* reaction Ir(acac)(CO)2* → Ir(CH3C(O)CC(CH3)O)(CO)2* + H* on Ir(211) precovered with 4.4 Al per nm², 1.82 nm² cell, acac: acetylacetonate: RPBE//rev-vdW-DF2 (remark: an adsorbed state may be short-lived; only an estimate, as no saddle converged) activation barrier from the adsorbed reactant 0.95 eV
* the reaction H2* → 2 H* on Ni-terminated δ-Ni2Si(100) (axes b < a < c) precovered with 5.7 Cl per nm², 1.05 nm² cell: r2SCAN+rVV10//rev-vdW-DF2 (remark: the same calculation in rev-vdW-DF2 missed its lab check on clean surfaces' barriers; the barrier may be too high, as the path starts above the reactants' lowest state) activation barrier from the adsorbed reactant 0.44 eV, reverse activation barrier from the separately adsorbed products 0.48 eV, energy of the transition state relative to the gas-phase reactant -0.30 eV, energy of the transition state less that on the clean surface, both relative to the gas 0.01 eV
* the reaction SiH3Cl* → SiH3* + Cl* on Si-terminated tetragonal WSi2(112) precovered with 8.0 Cl per nm², 1.24 nm² cell: optB88-vdW//rev-vdW-DF2 (remark: the same calculation in rev-vdW-DF2 missed its lab check on clean surfaces' barriers; the surface itself rearranges; the layer has a lower arrangement that the search missed; may include a further rebuilding of the surface) activation barrier from the adsorbed reactant 2.21 eV
* elementary step AlH3Cl* → AlH3* + Cl* at the Al/Ru-terminated (110) surface of RuAl: r2SCAN+rVV10//rev-vdW-DF2 (remark: the same calculation in rev-vdW-DF2 missed its lab check; the saddle is mainly another motion than the bond's breaking; the slab's lower magnetic state isn't used) activation barrier from the adsorbed reactant 0.33 eV